DFT results

Hg2SO4 in P2/c, -3% biaxial strain in the (001) plane | r²SCAN+rVV10 | mean electron mass: 0.40 m_e
tetragonal BaO2 in I4/mmm, +3.6% shear strain between [001] and [100] | PBEsol+D3(BJ) | mean electron mass: 0.56 m_e
monoclinic Li4AgF5 in C2/m | GGA-PBE | mean electron mass: 1.02 m_e
cubic KVH3 in Pm-3m | LDA (VWN) | mean electron mass: 0.99 m_e
tetragonal LuMgAlC2 in P-4m2 | optB88-vdW | mean electron mass: 0.29 m_e
Sc2GeSiO7 in Cm, +1.6% biaxial strain in the (001) plane | GGA-PBEsol | mean electron mass: 2.12 m_e
monoclinic SnGe3Te4 in Cm, -1.5% biaxial strain in the (001) plane | MS2 (remark: doubtful: the gap is so narrow that the bands may be inverted) | mean electron mass: 0.24 m_e
wurtzite CdSe in P63mc | GGA-PBE | mean electron mass: 0.06 m_e; vs measured: electron mass = 0.13 m_e (mean value)
Ga5AlP6 in C222, +1.2% biaxial strain in the (001) plane | PBEsol+D3(BJ) | mean electron mass: 0.31 m_e
orthorhombic Mg4SSeTe2 in Aem2 | GGA-PBEsol | mean electron mass: 0.19 m_e
Sb2SeTe2, two-dimensional crystal, +1.5% uniaxial strain along a shortest lattice vector | WC | mean electron mass: 0.10 m_e
cubic BaPbTi2O6 in Fm-3m | BLYP (remark: doubtful) | mean electron mass: 0.62 m_e